Computed values

## zinc-blende cadmium telluride, Cu at an interstitial site (Cu_i)
hybrid DFT (HSE06) results
distance between Cu and its nearest neighbor Te in the +1 charge state: 2.64 angstrom